Computed values

atomic phosphorus occupying a subsurface interstice of cobalt/silicon-terminated CoSi2(110), 1.2 P atoms/nm², most stable site up to 2.15 Å deep by BEEF-vdW on rescaled rev-vdW-DF2 geometries (remark: the same calculation in rev-vdW-DF2 missed its lab check on pure metals) -> phosphorus absorption energy (gas reference: PH3 minus 3/2 H2, negative for exothermic uptake) 2.25 eV, energy relative to the P adatom 3.23 eV
N in a subsurface interstice of ferromagnetic Ni(111), 2.1 N atoms/nm², most stable site 2.15 to 4.3 Å deep by r2SCAN+rVV10 on rescaled rev-vdW-DF2 geometries (remark: the same calculation in rev-vdW-DF2 missed its lab check on pure metals) -> nitrogen absorption energy (gas reference: NH3 minus 3/2 H2, negative for exothermic uptake) 1.88 eV, energy relative to the N adatom 1.08 eV
C absorbed interstitially beneath the N-terminated (10-11) surface of ε-phase TaN, 1.2 C atoms/nm², most stable site 2.15 to 4.3 Å deep by RPBE on rescaled rev-vdW-DF2 geometries (remark: the same calculation in rev-vdW-DF2 missed its lab check on pure metals; metastable, as a structure with a displaced host atom lies lower) -> E_abs(C) relative to gas-phase CH4 minus 2 H2 (negative = energetically favorable) 5.55 eV, energy relative to the C adatom 3.44 eV
B absorbed interstitially below the stepped Ru(10-15) surface, 1.0 B atoms/nm², most stable site up to 2.15 Å deep by rev-vdW-DF2 (remark: this method missed its lab check on pure metals) -> boron absorption energy (gas reference: BH3 minus 3/2 H2, negative for exothermic uptake) -0.89 eV, energy relative to the B adatom 0.97 eV